r2SCAN with semicore states predicts that an O atom (bonded to 3 In and 1 Ga at 1.89 to 2.38 Å) in amorphous phase of InGaZnO<sub>4</sub> (270 K/ps quench) (quenched sample no. 6, free of defects) (remark: such values missed their lab check; a learned potential made the glass) has a nuclear quadrupole coupling constant C_Q of ¹⁷O of -2.46 MHz.